Simulation summary

calcium iridate (CaIrO3) [P6322, #182] (P = 6 GPa) was studied in HSE06 hybrid DFT, where its DOS within ~0.2 eV of E_F equals 0.364 states/eV per atom.
the rhodium palladium arsenide RhPdAs [P-62m, #189] (uniaxial [0001] strain of -2%) was studied in DFT (PBEsol), where its DOS within ~0.2 eV of E_F equals 0.282 states/eV per atom, its energy difference ΔE with respect to the unstrained lattice equals 2.006 meV per atom and its uniaxial normal stress (compression negative) equals -2.090 GPa.